{"compound": "orthorhombic CaMnNiO4", "space_group": "Pmmn", "method": "r²SCAN", "maximum atom-resolved spin moment [μB]": 2.880}
{"compound": "hexagonal Ru2C3", "space_group": "P63/mmc", "method": "MACE-MPA-0 (machine-learned potential)", "remark": "without LO-TO splitting", "highest Γ-point phonon frequency [1/cm]": 829}